Q: What does optB88-vdW give for HfFe4Ag in F-43m (remark: doubtful: it includes the strain energy of another functional's geometry)?
A: The ΔEf is -0.07 eV atom⁻¹.

Task: estimate the MACE-MPA-0 (machine-learned potential) result for KNbSe2 in P63/mmc.
Answer: ΔEf -0.99 eV atom⁻¹

Task: estimate the r2SCAN result for SbBPAs in R3m.
Answer: ΔEf 0.01 eV atom⁻¹

Q: What does r2SCAN give for Ni2Fe3Co2 in Imm2 (remark: doubtful: it relaxed to a cell whose proportions differ from the given one's by over 8%)?
A: The ΔEf is -0.04 eV atom⁻¹.

Q: What does r2SCAN give for SrCa3Cu4 in P3m1?
A: The ΔEf is -0.09 eV atom⁻¹.

Q: What does r2SCAN give for Fe4N3 in I4/mmm (remark: doubtful: it includes the strain energy of another functional's geometry)?
A: The ΔEf is 0.09 eV atom⁻¹.

Task: estimate the r2SCAN result for RbYbBr3 in Pm-3m.
Answer: ΔEf -2.38 eV atom⁻¹

Q: What does SOGGA11 give for CoC4N2H4I2 in Cmmm (remark: doubtful: it includes the strain energy of another functional's geometry)?
A: The ΔEf is 0.12 eV atom⁻¹.

Task: estimate the PET-OMat-S (machine-learned potential) result for Ti2Au2AlGa in P-4m2.
Answer: ΔEf -0.43 eV atom⁻¹

Q: What does PBEsol give for Sc4O in Cmce?
A: The ΔEf is -1.22 eV atom⁻¹.

Q: What does r2SCAN give for Pt3Co4Ni in Pm (remark: doubtful: it includes the strain energy of another functional's geometry)?
A: The ΔEf is -0.08 eV atom⁻¹.

Q: What does PBEsol give for SrPbW2Se8 in I-4?
A: The ΔEf is -0.43 eV atom⁻¹.

Task: estimate the rVV10 result for C5H5BrIN in P21/m.
Answer: ΔEf -0.16 eV atom⁻¹

Task: estimate the LDA+SOC result for Ir3Rh3Pt2Al8 in Fmm2 (Fmm2 ordering, 57% unlike pairs) (remark: doubtful: it includes the strain energy of another functional's geometry).
Answer: ΔEf -0.98 eV atom⁻¹

Task: estimate the r2SCAN+rVV10 result for WSn2S6 in R-3.
Answer: ΔEf -0.59 eV atom⁻¹

Task: estimate the LDA result for BGa2Sb3As6 in P3m1 (remark: doubtful: it includes the strain energy of another functional's geometry).
Answer: ΔEf 0.16 eV atom⁻¹

Q: What does r2SCAN give for NbMoTi4Si2C8 in Pm?
A: The ΔEf is -0.15 eV atom⁻¹.

Task: estimate the HSE06+D3(BJ) result for Mo4Se6TeS in P1.
Answer: ΔEf -0.60 eV atom⁻¹

Q: What does r2SCAN give for NbMoSi2C4 in P3m1 (P3m1 ordering, 30% unlike pairs)?
A: The ΔEf is 0.08 eV atom⁻¹.

Q: What does PET-MAD-S 1.6 (machine-learned potential) give for InGaAlP3 in P3m1?
A: The ΔEf is -0.51 eV atom⁻¹.

Task: estimate the PET-OMAD-S (machine-learned potential) result for MgHg2Zn2S5 in C2221.
Answer: ΔEf -0.68 eV atom⁻¹

Task: estimate the HSE06 result for FeCu2Ga in P4/mmm (remark: doubtful: it includes the strain energy of another functional's geometry).
Answer: ΔEf 0.03 eV atom⁻¹

Task: estimate the OFR2 result for 2H-tantalum ditelluride (remark: doubtful: it includes the strain energy of another functional's geometry).
Answer: ΔEf -0.37 eV atom⁻¹

Task: estimate the SevenNet-l3i5 (machine-learned potential) result for Ge2ZnO2Cl2 in C2/m (remark: doubtful: it includes the strain energy of another functional's geometry).
Answer: ΔEf -1.08 eV atom⁻¹